hexagonal MoRu7 (space group P-6m2, #187)
functional: r2SCAN meta-GGA
mean Bader charge (Mo): 0.84 e
mean Bader charge (Ru): -0.12 e